Simulation summary

| Compound | Symmetry | System | Method | Remark | Result | experiment |
|---|---|---|---|---|---|---|
| Hg₃ZnSe₄ | P3m1 | - | Stillinger-Weber (force field) | - | bulk modulus 55 GPa | - |
| Ta₅HfC₆ | P-3m1 | - | PET-MAD-S 1.6 (machine-learned potential) | - | elastic constant C44 205.3 GPa | - |
| HfTiO₄ | R-3m | - | DFT (PBE) | - | hole mass (harmonic mean over directions) 0.635 m_e | - |
| zinc-blende CdS | - | - | DFT (PBE) | doubtful | static dielectric constant 10.3 | CdS (P63mc): static permittivity 9.02 (300 K, for shear acoustic mode) |
| Ga₂AlAs₃ | P3m1 | on the lattice of Ga2AlP3 | GW (G0W0 from LDA) | - | calculated band gap 1.57 eV | - |
| NbSSe | P-6m2 | +3% uniaxial strain along [0001] | DFT-LDA | - | volume 19.7 Å³ per atom | - |
| WTeCrMoSe₁₂ | P4 | - | DFT (PBE) | - | calculated band gap 0.00 eV | - |
| MoS₂ | - | two-dimensional crystal, on the lattice of MoSe2 | r2SCAN meta-GGA | - | calculated smallest direct gap 1.348 eV | - |
| In₂AlP₂Sb | P3m1 | - | PET-MAD-S 1.6 (machine-learned potential) | - | formation energy -0.34 eV per atom | - |
| CdPbAs₂ | P-4m2 | at 4 GPa | DFT (PBE) | - | lattice constant a 4.357 Å; lattice constant c 6.069 Å; density 6.766 g/cm³; mean distance to the nearest neighbour 2.629 Å; shortest distance from As to its first shell of neighbours 2.602 Å; longest distance from As to its first shell of neighbours 2.710 Å | - |
| InNa₃O₂ | Pmmm | - | MACE-MPA-0 (machine-learned potential) | - | elastic Debye temperature 338.8 K | - |
| Ga₂InN₃ | P-3m1 | +2% uniaxial strain along [11-20], other dimensions held | DFT (PBE) | - | mean distance to the nearest neighbour 2.175 Å; shortest distance from In to its first shell of neighbours 2.316 Å; longest distance from In to its first shell of neighbours 2.330 Å | - |